Computed values

| Compound | Symmetry | Functional | G [GPa] | Young's modulus E [GPa] |
|---|---|---|---|---|
| GeSeS | P21/c | r2SCAN meta-GGA | 7 | 18 |
| Ti6CN2 | P42/mnm | r2SCAN meta-GGA | 131 | 326 |
| Mg3Se4O10Cl2 | C2/m | r2SCAN+U | 26 | 65 |
| SmKS2 | R-3m | r2SCAN+rVV10 | 30 | 75 |
| Sn3Ca7N2 | Cmmm | r2SCAN meta-GGA | 42 | 98 |
| CoCaSiN | P4/nmm | r2SCAN meta-GGA | 69 | 175 |
| AlGa2InO6 | Pna21 | r2SCAN meta-GGA | 54 | 140 |
| WTi3C4 | R-3m | r2SCAN meta-GGA | 216 | 521 |
| NiSrSi3 | I4mm | r2SCAN meta-GGA | 63 | 155 |
| orthorhombic perovskite yttrium scandate | - | r2SCAN meta-GGA | 89 | 230 |
| Sc4SbS3 | P63/mmc | r2SCAN meta-GGA | 57 | 143 |
| Ag3P11 | Cm | r2SCAN meta-GGA | 36 | 90 |
| CdIn2SnP4 | I-42m | r2SCAN+rVV10 | 32 | 84 |
| PtCuO2 | Pmmm | r2SCAN meta-GGA | 31 | 87 |
| SbP2O7 | P21/c | r2SCAN meta-GGA | 36 | 86 |
| Mg2BaO3 | Immm | r2SCAN meta-GGA | 68 | 171 |
| cesium nitrate (CsNO3) | Pmmn | r2SCAN+rVV10 | 12 | 32 |
| MnCrF5 | C2/c | r2SCAN+U | 35 | 87 |
| ZnH2Se2O8 | P21/c | r2SCAN+rVV10 | 22 | 57 |
| La2Y2As3S | Cmmm | r2SCAN meta-GGA | 49 | 122 |
| TiGeTe6 | C2/m | r2SCAN+rVV10 | 16 | 39 |
| MnMgO4 | Cmcm | r2SCAN meta-GGA | 46 | 113 |
| LaSr2N2 | R-3m | r2SCAN meta-GGA | 14 | 37 |
| Sn7Ti3O20 | Cmmm | r2SCAN meta-GGA | 103 | 267 |
| MgP2 | I4122 | r2SCAN meta-GGA | 25 | 63 |
| lanthanum tritelluride (LaTe3) | Cmcm | r2SCAN+D4 | 23 | 57 |
| SnPtLu | P-62m | r2SCAN meta-GGA | 62 | 159 |
| Co5Ir | C2/m | r2SCAN meta-GGA | 103 | 266 |
| barium manganese arsenide (BaMn2As2) | P-3m1 | r2SCAN meta-GGA | 36 | 87 |
| YIn3N4 | Cm | r2SCAN meta-GGA | 45 | 121 |
| AlAgLi2 | F-43m | r2SCAN meta-GGA | 31 | 78 |
| InSiS | R-3m | r2SCAN+rVV10 | 24 | 60 |